r2SCAN meta-GGA run on TaCr2 [Fd-3m], +2.25% biaxial strain in the (111) plane finished: density of states within about 0.2 eV of the Fermi energy = 0.871 states/eV per atom, energy relative to the unstrained structure = 15.57 meV per atom, average of the two in-plane principal stresses (tension taken as positive) = 7.921 GPa
AM05 run on Ga3BN2P2 [P3m1], in the Al3BN2P2 lattice finished: density of states within about 0.2 eV of the Fermi energy = 0.056 states/eV per atom
r2SCAN meta-GGA run on NiAuLaCa [Amm2] finished: density of states within about 0.2 eV of the Fermi energy = 0.692 states/eV per atom, average band velocity magnitude at E_F = 3.914 10⁵ m/s
DFT (PBEsol) run on Al5Mo [Amm2] finished: density of states within about 0.2 eV of the Fermi energy = 0.461 states/eV per atom, shear modulus (VRH average) = 31.56 GPa, isotropic Young's modulus in the Voigt–Reuss–Hill (VRH) scheme = 86.94 GPa, direction-averaged Drude plasma frequency = 5.732 eV, direction-averaged ρλ = 10.83 10⁻¹⁶ Ω m², Poisson's ratio (Voigt–Reuss–Hill average) = 0.378
BEEF-vdW run on Ba2NiGe [R3m], on the lattice of Ba2PdGe finished: density of states within about 0.2 eV of the Fermi energy = 0.926 states/eV per atom, average band velocity magnitude at E_F = 2.188 10⁵ m/s
optB86b-vdW run on rutile RuO2, +1% [100] uniaxial strain finished: density of states within about 0.2 eV of the Fermi energy = 0.592 states/eV per atom
r2SCAN meta-GGA run on rocksalt BP finished: density of states within about 0.2 eV of the Fermi energy = 0.352 states/eV per atom, average band velocity magnitude at E_F = 11.72 10⁵ m/s
DFT (PBEsol) run on Pd3CaGe [P4mm] finished: density of states within about 0.2 eV of the Fermi energy = 0.256 states/eV per atom, shear modulus (VRH average) = 41.12 GPa, isotropic Young's modulus in the Voigt–Reuss–Hill (VRH) scheme = 109.8 GPa, single-crystal elastic constant C11 = 151.2 GPa, single-crystal elastic constant C12 = 70.18 GPa, single-crystal elastic constant C13 = 96.88 GPa
DFT (PBEsol) run on PdNb2 [P4/nmm] finished: density of states within about 0.2 eV of the Fermi energy = 0.825 states/eV per atom, direction-averaged Drude plasma frequency = 4.909 eV, in-plane Drude plasma frequency = 5.273 eV, ω_p ∥ c = 4.083 eV, direction-averaged ρλ = 9.784 10⁻¹⁶ Ω m², basal-plane ρλ = 8.439 10⁻¹⁶ Ω m²
r2SCAN meta-GGA run on NbTiMn4 [F-43m] (remark: doubtful) finished: density of states within about 0.2 eV of the Fermi energy = 0.520 states/eV per atom, spin polarization around the Fermi energy = 44.81 %, shear modulus (VRH average) = 94.27 GPa, isotropic Young's modulus in the Voigt–Reuss–Hill (VRH) scheme = 239.1 GPa, single-crystal elastic constant C11 = 294.5 GPa, single-crystal elastic constant C12 = 110.4 GPa
HSE06 hybrid DFT run on In2Ni3Se2 shandite, P = 16 GPa finished: density of states within about 0.2 eV of the Fermi energy = 0.280 states/eV per atom
HSE06 hybrid DFT run on GaZr6Sb [Pm-3] finished: density of states within about 0.2 eV of the Fermi energy = 1.050 states/eV per atom
DFT (PBEsol) run on ordered In0.2Ga0.8P0.8Sb0.2 [R3m] finished: density of states within about 0.2 eV of the Fermi energy = 0.152 states/eV per atom
DFT (PBEsol) run on PdSr [R-3m], in the SrCu lattice finished: density of states within about 0.2 eV of the Fermi energy = 0.693 states/eV per atom, average band velocity magnitude at E_F = 2.691 10⁵ m/s
r2SCAN+rVV10 run on Ga2Ni4ZrSc [P-6m2], in the LaZrNi4Ga2 lattice finished: density of states within about 0.2 eV of the Fermi energy = 0.660 states/eV per atom
r2SCAN meta-GGA run on CsCl-type InRh [Pm-3m], (001) plane strained biaxially by -1% finished: density of states within about 0.2 eV of the Fermi energy = 0.429 states/eV per atom, average band velocity magnitude at E_F = 5.216 10⁵ m/s, energy relative to the unstrained structure = -1.447 meV per atom, average of the two in-plane principal stresses (tension taken as positive) = 0.681 GPa
rMS-RPBEl run on LuNi4Al [F-43m] finished: density of states within about 0.2 eV of the Fermi energy = 0.767 states/eV per atom
WC run on VZrTa2Ge2 [I4mm] finished: density of states within about 0.2 eV of the Fermi energy = 0.556 states/eV per atom
rVV10 run on MoVS2Se2 [P-6m2] finished: density of states within about 0.2 eV of the Fermi energy = 0.418 states/eV per atom, spin polarization around the Fermi energy = -51.18 %, shear modulus (VRH average) = 28.94 GPa, isotropic Young's modulus in the Voigt–Reuss–Hill (VRH) scheme = 72.74 GPa, single-crystal elastic constant C11 = 164.9 GPa, single-crystal elastic constant C12 = 43.32 GPa
MGGAC run on Ga3NPSb [P3m1] finished: density of states within about 0.2 eV of the Fermi energy = 0.129 states/eV per atom
HSE06 hybrid DFT run on CuAuCaGe2 [I-4m2] finished: density of states within about 0.2 eV of the Fermi energy = 0.272 states/eV per atom
MN15-L run on CoIrZrMg [F-43m], +3% biaxial strain in (110), no Poisson relaxation finished: density of states within about 0.2 eV of the Fermi energy = 0.367 states/eV per atom, average band velocity magnitude at E_F = 3.368 10⁵ m/s
MGGAC run on TaGe2 [Fddd] finished: density of states within about 0.2 eV of the Fermi energy = 0.286 states/eV per atom
DFT (PBEsol) run on InSr2Si [Amm2] finished: density of states within about 0.2 eV of the Fermi energy = 0.373 states/eV per atom, average band velocity magnitude at E_F = 3.583 10⁵ m/s, shear modulus (VRH average) = 25.92 GPa, isotropic Young's modulus in the Voigt–Reuss–Hill (VRH) scheme = 63.23 GPa, direction-averaged Drude plasma frequency = 2.099 eV, direction-averaged ρλ = 45.47 10⁻¹⁶ Ω m²
TM run on Fe2NdSi2 [I4/mmm] finished: density of states within about 0.2 eV of the Fermi energy = 0.770 states/eV per atom, spin polarization around the Fermi energy = 19.95 %, maximum site-projected spin moment = 2.847 Bohr magnetons
DFT (PBEsol) run on Cr6O [P-31m] finished: density of states within about 0.2 eV of the Fermi energy = 1.068 states/eV per atom
TM run on ordered Si0.5Ge0.25Sn0.25 [R-3m] finished: density of states within about 0.2 eV of the Fermi energy = 0.048 states/eV per atom
DFT-LDA run on Pb3Ge5 [Amm2] finished: density of states within about 0.2 eV of the Fermi energy = 0.129 states/eV per atom
LDA (VWN) run on ZnPd2Ta [P4/mmm] finished: density of states within about 0.2 eV of the Fermi energy = 0.486 states/eV per atom
WC run on ordered Hf2.5Zr0.5GaN [Amm2], in the ZrV5Ga2N2 lattice finished: density of states within about 0.2 eV of the Fermi energy = 0.527 states/eV per atom
SCAN+rVV10 run on D022 Ni3Mo finished: density of states within about 0.2 eV of the Fermi energy = 0.687 states/eV per atom, average band velocity magnitude at E_F = 3.324 10⁵ m/s
revTPSS run on IrRu [P4/nmm] finished: density of states within about 0.2 eV of the Fermi energy = 0.872 states/eV per atom, average band velocity magnitude at E_F = 6.479 10⁵ m/s